First-principles data

formula  symmetry  case  method  calculated band gap [eV]
CuInAu$_2$Sn$_2$  #160  cell parameters taken from AgInAu$_2$Sn$_2$  HSEsol  0.00